[ωB97X-D3(BJ)] the product complex of the gas-phase silylation Cu(hfac)(cod) + SiH4 → Cu(SiH3)(cod) + Hhfac, singlet; Hhfac: hexafluoroacetylacetone (enol), cod: 1,5-cyclooctadiene, hfac: hexafluoroacetylacetonate: H-O distance (bond that the reaction forms) = 0.99 Å, H-O Mayer bond order (bond that the reaction forms) = 0.89
[r2SCAN+rVV10] H-terminated Si(111) (one H per surface Si atom), etch step (*Si)GeH2Cl + H2O(g) → *SiH + GeH2Cl(OH)(g) (H2O breaking the last Ge-Si back bond), 1.15 nm² slab model: zero-point correction to the activation barrier (from the adsorbed state) = -0.04 eV, zero-point correction to the transition-state energy (relative to the separated reactants) = 0.00 eV, zero-point correction to the adsorption energy before reaction = 0.04 eV, zero-point correction to the reaction energy (from the separated reactants to the separated products) = -0.01 eV
[r2SCAN] paratellurite (TeO₂), Mn at an interstitial site (Mnᵢ) (remark: this charge state isn't settled): distance from the Mn atom to its nearest neighbour, O (charge +4) = 1.77 Å, distance from the Mn atom to its nearest neighbour, O (charge +3) = 1.87 Å, distance from the Mn atom to its nearest neighbour, O (charge +2) = 2.03 Å, distance from the Mn atom to its nearest neighbour, O (charge -1) = 1.85 Å, distance from the Mn atom to its nearest neighbour, O (charge -2) = 1.95 Å
[binary-encounter-Bethe (BEB) theory on G0W0 levels//ωB97X-D3(BJ)] gaseous BCl(NMe2), name: chloro(dimethylamido)boron (remark: not checked against measurements): electron energy at the peak of the ionization cross section = 72 eV
[r2SCAN with HSE06 band edges] quartz-type GeO₂, Co replacing Ge (Co_Ge), chemical potentials referenced to the elemental phases (remark: not checked against measurements): formation energy with Fermi level in mid gap = 3.31 eV, most stable charge with Fermi level in mid gap = 0.00 e
[PBEsol] (Sr + Ta)-doped rutile TiO₂ (16-f.u. cell, Ti sites substituted with 1 Sr and 2 Ta), energetically most favorable arrangement found, no external stress, P1 space group, axes of the rutile parent cell with a ≤ b, single-domain fixed-cell response at 0 K (remark: the same calculation in r2SCAN+rVV10 missed its lab check; the rutile cell can't hold a distortion that may lower it; the cell is polar, so this may be a frozen ferroelectric's response; undoped rutile TiO2 comes out much too soft): lowest principal static permittivity = 106, middle principal static permittivity = 133, highest principal static permittivity = 220
[HSE06] rhombohedral perovskite AlLaO₃, Cr replacing Al (Cr_Al), lowest-energy configuration for each charge state (remark: rough, as the host's stress is far from linear; the supercell may bias an open shell's anisotropy; not checked against measurements): lowest principal value of the elastic dipole (positive if it expands the crystal) (charge +2, Fermi level at the valence band top) = 0.4 eV, middle principal value of the elastic dipole (positive if it expands the crystal) (charge +2, Fermi level at the valence band top) = 1.9 eV, highest principal value of the elastic dipole (positive if it expands the crystal) (charge +2, Fermi level at the valence band top) = 2.9 eV
[rev-vdW-DF2] dissociation of adsorbed SiH₃CH₃ into adsorbed CH₃ and SiH₃ on the Si-terminated (112) surface of tetragonal WSi₂ carrying 14.5 Si adatoms per nm², lateral cell area: 1.24 nm² (remark: the surface itself rearranges; the layer rearranges into a lower form than its reference; the search may have missed a lower arrangement of the layer): C-Si distance in the transition state (breaking bond) = 2.45 Å, magnitude of the transition state's imaginary frequency (rigid slab) = 383 cm-1, net Bader charge on the adsorbate in the transition state = -0.05 e, zero-point correction to the forward barrier = -0.09 eV
[rev-vdW-DF2] β-Si₃N₄(0001) with 6.0 NH₂/nm² and 6.0 NH/nm², band of the antisymmetric Hf-N stretch of NH2 bonded to Hf (2 modes per cell) at the reacting site before the step N-H* + N-Hf(NH2)3* → (N)2Hf(NH2)2* + NH3 (earlier: HfCl4 binds at N-H and loses Cl as HCl, then NH3 replaces the grafted group's Cl with NH2, releasing HCl (three times)), A_cell = 1.5 nm² (remark: not checked against measurements; less sure, as it couples to atoms that were held): infrared intensity (per cell, field normal to the surface) = 1.0 km/mol
[PW6B95-D3(BJ)//ωB97X-D3(BJ)] gas-phase reaction Ru(dmbd)(CO)2 + Si(CH3)(OSiH3)3 → Ru(Si(OSiH3)3)(dmbd)(CH3)(CO)2, second reactant: a molecular model of a methyl; surface modeled: a low-k organosilicate; dmbd: 2,3-dimethylbutadiene (remark: not checked against measurements; part of the path wasn't followed, so the barrier may be higher): activation enthalpy at 298 K (from separated reactants, singlet path) = 27.2 kJ/mol
[LAK + Landauer transport] NiAl (CsCl prototype) with Al replaced by P at the Σ5 [001](210) STGB, number of solute atoms per unit GB area = 5.45 nm⁻² (remark: the same calculation in r2SCAN missed its lab check on pure metals' clean boundaries; may not be converged): specific resistance added to the clean boundary's = 0.168 fΩ m², specific resistance = 1.02 fΩ m², mean electron reflection probability = 50.8 %, Landauer conductance per area = 0.4988 ×10¹⁵ S/m²
[transition-state theory on r2SCAN+rVV10] α-cristobalite SiO2(101) with 4.9 single silanols per nm², reaction O-WCl5* + NH3 → O-WCl4(NH2)* + HCl (co-reactant's ligand exchange; following O-H* + WCl6 → O-WCl5* + HCl; the grafted W is bonded to one O of the surface), 1.63 nm² cell (remark: this method missed its lab check on barriers): log10 of the rate of crossing the barrier in s⁻¹ (from the gas at 1 Torr, per free site, 100 °C) = -3.7, log10 of the rate of crossing the barrier in s⁻¹ (from the gas at 1 Torr, per free site, 200 °C) = -2.4, log10 of the rate of crossing the barrier in s⁻¹ (from the gas at 1 Torr, per free site, 300 °C) = -1.4, log10 of the rate of crossing the barrier in s⁻¹ (from the gas at 1 Torr, per free site, 400 °C) = -0.8, log10 of the rate constant of crossing the barrier in s⁻¹ (from the adsorbed state, 100 °C) = -2.6, log10 of the rate constant of crossing the barrier in s⁻¹ (from the adsorbed state, 200 °C) = 0.5
[BEEF-vdW on rescaled rev-vdW-DF2 geometries] Zr in place of one Ta atom 0.9 Å below the N-terminated ε-TaN(10-11) surface (remark: the same calculation in rev-vdW-DF2 missed its lab check on pure metals): substitution energy (Zr taken from solid Zr, Ta returned to solid Ta) = -1.06 eV, segregation energy (from the like site 3.3 Å deep, negative if this site is favored) = -0.47 eV
[PBEsol on HSE06 geometries] 4H-SiC (P6₃mc, no. 186), B–Ge complex (B_Si–Ge_Si), 4H polytype, charge 0, spin 1/2, on the hexagonal site of Si and the hexagonal site of Si, about C1 symmetry, nucleus: B with 3 C at 1.64 to 1.67 Å, part of the defect, 2.42 Å from the atom with the most spin: isotropic ¹¹B hyperfine coupling a = 4.46 MHz, axial ¹¹B hyperfine coupling b (A∥ = a + 2b) = 1.53 MHz, quadrupole coupling eQVzz/h of ¹¹B = 3.40 MHz, net spin on the atom (in its Voronoi cell) = 0.023 electrons
[r2SCAN+rVV10 on rescaled rev-vdW-DF2 geometries] inward diffusion of F at the Ru/Si-terminated CsCl-type RuSi(110) surface, 9.6 at./nm² of adsorbed F (7 per simulation cell), weakest-bound atom migrating from the shallower (≤ 2.15 Å) to the deeper (2.15–4.3 Å) subsurface region, most stable site in each, others as surface spectators (remark: not checked against measurements; a host atom moved far off its site; metastable, as a structure with a displaced host atom lies over 1 eV lower; the saddle leads to a state with a displaced host atom; not the effective barrier, as the route passes a lower minimum that would trap the atom): energy of the saddle point relative to the starting site (without zero-point energy) = 0.22 eV
[r2SCAN+rVV10] hydroxylated α-Al₂O₃(0001) slab carrying 15.3 bridging OH groups per square nanometre, reaction O-H* + Sn(tBu)(NMe2)3 → O-Sn(tBu)(NMe2)2* + HNMe2 (first ligand exchange), lateral cell size 1.37 nm²: theoretical gap of the thin slab with its surface states (before the step) = 4.96 eV, theoretical gap of the thin slab with its surface states (at the transition state) = 3.39 eV
[scalar-relativistic ωB97M-V] two-atom system of uncharged Re and Os in free space, lowest-energy state found, with respect to the isolated atoms (remark: not checked against measurements): interaction energy (0.45 Å apart) = 7505.5 eV, interaction energy (0.5 Å apart) = 5277.8 eV, interaction energy (0.6 Å apart) = 2660.6 eV, interaction energy (0.7 Å apart) = 1447.5 eV, interaction energy (0.8 Å apart) = 822.2 eV, interaction energy (0.9 Å apart) = 479.2 eV
[rev-vdW-DF2] Pt(CH3)(cod) adsorbed on Pt(111), cod: 1,5-cyclooctadiene (remark: this method missed its lab check): formation energy (against Pt(s), CH4(g) and H2(g)) = 7.03 eV
[ωB97M-V//ωB97X-D3(BJ)] reactant complex (RC) for the insertion reaction Pt(CH₃)₂(CO)₂ + SiHCl → Pt(SiHClCH₃)(CH₃)(CO)₂ in the gas phase, spin multiplicity 1 (remark: not checked against measurements): enthalpy at 298 K relative to the separated reactants = -58.2 kJ/mol
[r2SCAN + T-matrix and Boltzmann transport] wurtzite InN (P6₃mc, no. 186), Ti replacing In (Ti_In), +1 charge state, 1 × 10²⁰ defects per cm³, excluding scattering by free carriers, isotropic average (remark: this method missed its lab check on dopants that give free carriers; the defect's scattering is probably a little low): reduction of the lattice thermal conductivity at 300 K = 42 %, added thermal resistivity at 300 K = 6.3 m K/kW
[HSE06 + one-dimensional multiphonon theory] monoclinic HfO₂, Fe at an interstitial site (Feᵢ), total magnetization (μB): 3 for q = +3, 4 for q = +2 (remark: a lower electronic state was found; the host also self-traps holes; the repulsion is overstated; such values missed their lab check badly, and real capture can be far faster): direct multiphonon capture cross-section at 300 K (hole capture at charge +2) = 2.4e-20 cm², direct multiphonon capture cross-section at 150 K (hole capture at charge +2) = 5.1e-22 cm², direct multiphonon capture cross-section at 450 K (hole capture at charge +2) = 1.5e-19 cm², direct multiphonon capture coefficient at 300 K (hole capture at charge +2) = 1.6e-13 cm³/s, activation energy of the capture cross-section near 300 K (hole capture at charge +2) = 0.13 eV
[RPBE//rev-vdW-DF2] (CH₃)₂NNH₂* → CH₃N(CH₂)NH₂* + H* on ethylbenzene-precovered Ru(0001) (1.3 molecules/nm²), 1.59 nm² cell, PhEt: ethylbenzene (remark: any barrier to entering the layer is left out): energy of the transition state relative to the gas-phase reactant = 1.18 eV
[r2SCAN] a-GaZnO (Ga:Zn = 1:1), O atom (bonded to 2 Ga and 2 Zn; to 2 Ga and 1 Zn without the defect; 2.84 Å from the defect) at interstitial H (charge -1; as a hydroxyl; nearest metals Zn at 2.5 Å, Ga at 2.6 Å, Ga at 2.6 Å, Zn at 2.7 Å and Zn at 2.9 Å) (remark: such values missed their lab check; a learned potential made the glass; metals trap two of the electrons): quadrupole coupling C_Q of ¹⁷O = 2.17 MHz, field-gradient asymmetry η = 0.81
[r2SCAN] intermetallic Ni₂Al₃ (P3̄m1, no. 164), Y replacing Al (Y_Al), energetically preferred site among the inequivalent ones (remark: not checked against measurements): solution energy (against bulk Y and bulk Al) = 1.84 eV